Computed values

We ran transition-state theory on HSE06-D3(BJ)//r2SCAN+rVV10 on the reaction O-SiHCl2* + H2O → O-SiHCl(OH)* + HCl (co-reactant's ligand exchange; following O-H* + SiHCl3 → O-SiHCl2* + HCl; the grafted Si is bonded to one O of the surface) on α-cristobalite SiO2(101) with 4.9 single silanols per nm² (1.63 nm² cell) (remark: r2SCAN+rVV10 missed its lab check on barriers) and found that its lg(k/s⁻¹), adsorbed state → TS, at 300 °C is 7.7 and its lg(k/s⁻¹), adsorbed state → TS, at 400 °C is 8.4.